Compound; System; Theory; Remark; Result
bare TiN(100) surface; "reaction Ru(EtCp)(dmpd) → Ru(EtCp)* + dmpd* (Ru(EtCp)(dmpd) = (2,4-dimethylpentadienyl)(ethylcyclopentadienyl)ruthenium) at a full inhibitor layer of pyridine (bound by pyridine → C5H4N* + ½ H2; 4.5 per nm²), less one molecule per cell,, lateral cell area: 1.78 nm²"; r2SCAN+rVV10; "not checked against measurements; a structure isn't fully relaxed; from a constrained structure, not a true saddle; its electronic state is in doubt"; activation barrier from the adsorbed state 7.22 eV
low-quartz SiO2 (0001) surface covered with geminal silanols at 9.7 OH groups per nm²; "etch step (*O)SiCl3 + HF(g) → *OH + SiCl3F(g) (HF breaking the last Si-O back bond; once the site has reacted with 1 HCl), periodic slab with a lateral area of 1.44 nm²"; HSE06-D3(BJ)//r2SCAN+rVV10 with a ωB97M-V cluster correction; "r2SCAN+rVV10 missed its lab check on barriers; a higher saddle may lie on the way"; "activation energy from the adsorbed state 1.44 eV; saddle-point energy relative to the separated-reactant asymptote 1.03 eV; reverse barrier height measured from the adsorbed product state 1.94 eV"
Si(100)-(2×1):NH2,H with one NH2 and one H per dimer and the NH2 groups aligned along one side of the row; reaction N-H* + InMe3 → N-InMe2* + CH4 (first ligand exchange), 1.18 nm² slab cell; ωB97M-V//r2SCAN+rVV10; r2SCAN+rVV10 missed its lab check on barriers; "activation energy from the adsorbed state 1.24 eV; ΔETS with reactants at infinite separation as reference 0.24 eV; activation energy of the reverse reaction starting from the adsorbed products 1.84 eV"
amorphous Al2O3 with 7.2×10¹⁴ OH/cm²; "reaction O-[C4H12NSi]* + Mo(NtBu)2(NMe2)2 → O-Mo(NtBu)2(NMe2)* + [C4H12NSi]NMe2 (Mo(NtBu)2(NMe2)2 = bis(tert-butylimido)bis(dimethylamido)molybdenum) at a full inhibitor layer of bis(dimethylamino)dimethylsilane (bound by SiMe2(NMe2)2 + H* → SiC4H12N* + C2H7N; 1.8 per nm²), lateral cell area: 1.11 nm²"; r2SCAN+rVV10; "not checked against measurements; a higher saddle may lie on the way; an unconfirmed saddle; crowded by its periodic images; one patch of a glass that a learned potential made; the slab has a lower form"; activation barrier from the adsorbed state 3.43 eV
otherwise clean GaN(10-10) surface; "reaction Al(CH3)3(g) + NH2* → NH(Al(CH3)2)* + CH4(g) (exchange with a surface group; the two bonds swap partners) at a surface Ga atom, H adsorbed on a neighbouring N atom, 1.32 nm² slab cell"; r2SCAN+rVV10; not checked against measurements; "activation energy from the adsorbed state 1.75 eV; ΔETS with reactants at infinite separation as reference -0.59 eV; activation energy of the reverse reaction starting from the adsorbed products 1.41 eV"
pristine Co(0001) surface; "reaction SiMe3* → SiMe2* + Me* (further dissociation; following SiMe3(NMe2) → SiMe3* + NMe2*; the grafted Si is bonded to three Co of the surface), 0.84 nm² slab cell"; r2SCAN+rVV10; not checked against measurements; "reaction barrier 0.45 eV; Ea,rev 0.19 eV"
pristine Mo(110); "reaction MoOCl4 → MoOCl3* + Cl* at a full inhibitor layer of butanethiol (bound by BuSH → C4H9S* + ½ H2; 5.9 per nm²), less one molecule per cell,, lateral cell area: 1.54 nm²"; rev-vdW-DF2//r2SCAN+rVV10; "not checked against measurements; an unconfirmed saddle; its electronic state is in doubt; the inhibitors move aside, over an unknown barrier"; activation barrier from the adsorbed state 0.06 eV
H/Si0.5Ge0.5(100)-(2×1) (two H per dimer, one on each atom); reaction Si-H* + aniline → Si-NHPh* + H2, lateral cell area: 1.22 nm²; HSE06-D3(BJ)//r2SCAN+rVV10; "r2SCAN+rVV10 missed its lab check on barriers; one random arrangement of the alloy"; "activation barrier from the adsorbed state 1.65 eV; ΔE‡ relative to the separated reactants 1.14 eV"
pristine Ru(0001); "reaction MoCl5 → MoCl4* + Cl* at a full inhibitor layer of acetic acid (bound by AcOH → C2H3O2* + ½ H2; 7.6 per nm²), lateral cell area: 1.57 nm²"; rev-vdW-DF2//r2SCAN+rVV10; "not checked against measurements; the adsorbed precursor is ionized, so this holds only at about one per cell; the inhibitors move aside, over an unknown barrier"; activation barrier from the adsorbed state 2.35 eV
β-Si3N4(0001) with 6.0 OH and 6.0 NH per nm², carrying the product of Ru(dmbd)(CO)3 → Ru(dmbd)(CO)2* + CO; reaction Ru(dmbd)(CO)2* + H2 → Ru(dmbd)(CO)(H2)* + CO, lateral cell area: 1.50 nm²; HSE06-D3(BJ)//r2SCAN+rVV10; "not checked against measurements; the adsorbed and transition states count from slightly different forms of the surface; the reference surface relaxed to a lower form; the slab has a lower form"; activation barrier from the adsorbed state 1.61 eV
pristine Pt(111); "reaction Mo(NtBu)2(NMe2)2 → C12H29MoN4* + H* (by C-H scission; Mo(NtBu)2(NMe2)2 = bis(tert-butylimido)bis(dimethylamido)molybdenum), lateral cell area: 1.07 nm²"; optB88-vdW//r2SCAN+rVV10; "r2SCAN+rVV10 missed its lab check on barriers; its electronic state is in doubt"; "activation barrier from the adsorbed state 0.84 eV; ΔE‡ relative to the separated reactants -2.28 eV"
bare NiO(100); etch step Br2(g) → 2 Br (each on 1 Ni) (Br2 breaking its Br-Br bond), 1.38 nm² cell; r2SCAN+rVV10; "not checked against measurements; no Hubbard U; no saddle was found"; ETS − EIS 0.00 eV
hydrogen-covered germanium (001) 2×1 surface; "reaction GeH4(g) + H* → GeH3* + H2(g) (exchange with a surface group; the molecule's Ge atom gives one of its own H atoms to the leaving group, and takes the surface's) at a surface Ge atom, 2.56 nm² slab cell"; ωB97M-V//r2SCAN+rVV10; "not checked against measurements; a lower path may exist"; "activation energy from the adsorbed state 2.26 eV; ΔETS with reactants at infinite separation as reference 1.97 eV; activation energy of the reverse reaction starting from the adsorbed products 2.46 eV; Ea,overall incl. desorption (largest energy increase from any state to a later one) 2.26 eV"
bare 4H-SiC(11-20); etch step CH3F(g) → CH3 (on 1 Si) + F (on 1 Si) (CH3F breaking its C-F bond), lateral cell area of 1.07 nm²; RPBE//r2SCAN+rVV10; "not checked against measurements; a lower path may exist; a spin crossing wasn't calculated"; "activation energy from the adsorbed state 0.56 eV; saddle-point energy relative to the separated reactants 0.45 eV"
hydroxylated monoclinic ZrO2(-111), with 4.5 bridging OH per nm²; reaction O-H* + HfCp2Me2 → O-Hf(C5H5)Me2* + CpH (HfCp2Me2 = bis(cyclopentadienyl)dimethylhafnium), 1.33 nm² cell; rev-vdW-DF2//r2SCAN+rVV10; "r2SCAN+rVV10 missed its lab check on barriers; a lower path may exist; includes a rearrangement of the surface"; activation barrier from the adsorbed state 0.87 eV
bare Cu(111); "reaction Ti(NMe2)4 → C8H23N4Ti* + H* (by C-H scission; Ti(NMe2)4 = tetrakis(dimethylamido)titanium), 0.88 nm² cell"; r2SCAN+rVV10; "this method missed its lab check on barriers; crowded by its periodic images"; "activation barrier from the adsorbed state 0.97 eV; ΔE‡ relative to the separated reactants -0.56 eV"